Ac2RuZn [P4/mmm] by r2SCAN => crystallographic density D<sub>x</sub> 9.36 g/cm³, E<sub>coh</sub> 3.80 eV atom⁻¹, Fermi-level density of states 0.772 per eV per atom
tetradymite (Bi2Te2S) [R-3m] by r²SCAN+D3 => crystallographic density D<sub>x</sub> 7.34 g/cm³, ΔE vs. competing phases -9 meV per atom [expt.: density = 7.3 g/cm³ (tetradymite, natural mineral)]
LaRu<sub>2</sub>P<sub>2</sub> [I4/mmm, tetragonal] by PBEsol => crystallographic density D<sub>x</sub> 7.85 g/cm³, Fermi-level density of states 0.48 per eV per atom
BaPt3B2 [P6/mmm] by PBE => crystallographic density D<sub>x</sub> 13.44 g/cm³, ΔE vs. competing phases 186 meV per atom, E<sub>coh</sub> 5.54 eV atom⁻¹, Fermi-level density of states 0.39 per eV per atom